{"compound": "PdSn intermetallic", "space_group": "P6_3/mmc, no. 194", "system": "(10-10) slab, d_slab = 10.6 Å", "method": "N12", "electron work function [eV]": 4.0}
{"compound": "Zr2N (zirconium nitride)", "space_group": "I4_1/amd, no. 141", "system": "(110) slab, d_slab = 7.9 Å", "method": "hybrid DFT (HSE06)", "electron work function [eV]": 3.1}
{"compound": "ZrTeS4", "system": "antimony on the tellurium site (Sb_Te) in a sheet, on 1 of 6 sublattice sites", "method": "HLE16", "electron work function [eV]": 7.5}
{"compound": "MgYPdAu", "system": "(110) film, about 12 Å thick, with Ag for the outermost Au", "method": "hybrid DFT (HSE06)", "electron work function [eV]": 3.3}
{"compound": "Ba2In intermetallic", "space_group": "Pnma, no. 62", "system": "(100) slab, d_slab = 15.7 Å", "method": "SOGGA", "electron work function [eV]": 2.2}
{"compound": "Rh4PtAl5 intermetallic", "space_group": "P4/mmm, no. 123", "system": "(110) slab, d_slab = 6.2 Å", "method": "WC", "electron work function [eV]": 4.7}
{"compound": "Ti3InN (titanium indium nitride)", "space_group": "C2/m, no. 12", "system": "(010) slab, d_slab = 4.1 Å", "method": "r2SCAN+SOC", "electron work function [eV]": 3.7}
{"compound": "IrNi4Zn5 intermetallic", "space_group": "P4/mmm, no. 123", "system": "(110) slab, d_slab = 6.2 Å", "method": "DFT (r2SCAN)", "electron work function [eV]": 4.9}
{"compound": "Ti6Ga2O (titanium gallium oxide)", "space_group": "Fm-3m, no. 225", "system": "(111) slab, d_slab = 4.6 Å", "method": "SG4", "electron work function [eV]": 4.4}
{"compound": "MgScPtAu intermetallic", "space_group": "F-43m, no. 216", "system": "(110) slab, d_slab = 9.2 Å", "method": "MS0", "electron work function [eV]": 4.0}
{"compound": "Ti3Sb", "space_group": "I4/mcm", "system": "(101) surface, 9.3 Å film", "method": "MS-PBEl", "electron work function [eV]": 3.5}
{"compound": "NbMo4SSe9", "system": "neutral selenium-site vacancy (V_Se) (site 2 of 5) in a sheet, 30-site supercell", "method": "DFT (r2SCAN)", "remark": "doubtful", "electron work function [eV]": 5.5}